{"formula": "second transition state in the aqueous cleavage of the Zn-O bond of Zn(OH)(H2O)2-OIn(OH)2(H2O) (a cluster model of an oxide of In, Ga, Zn or Sn, such as IGZO or ITO) by HF", "case": "3 further explicit waters, etchant at 1 mol/L, a path on which the metal first binds the new group; at this point: Zn-O forms and Zn-O breaks", "xc": "ωB97M-V/SMD//B3LYP-D4", "Wiberg bond order (WBO) of the zinc–oxygen bond to the leaving group": 0.04, "IAO partial charge of the central Zn [e]": 1.57, "IAO atomic charge on the departing O atom [e]": -0.96, "WBI of the forming Zn–O bond": 0.12}